DFT results

lattice diffusion of Al in Mo
functional: PBEsol
remark: the same calculation in r2SCAN missed its lab check
migration energy of the Al–vacancy pair on Mo sites: 1.38 eV